Calculated properties

When cubic AuO2 (space group Fd-3m, No. 227) is calculated with SevenNet-0 (machine-learned potential) (remark: doubtful: it includes the strain energy of another functional's geometry), the ΔE relative to Cmcm is 34.78 meV per atom.
When trigonal TiTa3Co8 (space group P3m1, No. 156) is calculated with MS2, the electronic density of states near the Fermi level (within about 0.4 eV) is 1.206 states/eV per atom.